crystal; system; theory; remark; result
amorphous InGaZnO4; O atom (bonded to 1 In, 1 Ga and 2 Zn at 1.85 to 2.35 Å), defect-free, melt-quenched sample 3; LAK on r²SCAN geometries; "such values missed their lab check; a learned potential made the glass"; ¹⁷O quadrupolar coupling constant C_Q -2.68 MHz
amorphous InGaZnO_x (In/Ga/Zn molar ratio 4/1/1); O atom (bonded to 3 In at 2.05 to 2.18 Å), defect-free, melt-quenched sample 3; HSE06 on r²SCAN geometries; "such values missed their lab check; a learned potential made the glass"; ¹⁷O quadrupolar coupling constant C_Q 3.67 MHz
amorphous In-Ga-Zn oxide (In:Ga:Zn = 1:2:1); "O atom (bonded to 1 In and 2 Ga; 3.51 Å from the defect) at an O vacancy holding one H (charge -1; as H on metal; the missing O was bonded to 1 In and 2 Ga; nearest metals Ga at 1.9 Å, In at 2.5 Å, Ga at 2.7 Å, In at 3.0 Å and In at 3.6 Å)"; r2SCAN; "such values missed their lab check; a learned potential made the glass; metals trap two of the electrons, and in HSE06 such forms are almost never as stable as charge +1; includes a lasting rearrangement of the glass"; "¹⁷O quadrupolar coupling constant C_Q 5.69 MHz; η (EFG) 0.13"
amorphous InGaZnO_x (In/Ga/Zn molar ratio 2/1/1); O atom (bonded to 1 In and 2 Ga at 1.80 to 2.60 Å), defect-free, melt-quenched sample 2; r2SCAN; "such values missed their lab check; a learned potential made the glass"; "¹⁷O quadrupolar coupling constant C_Q -5.42 MHz; η (EFG) 0.79"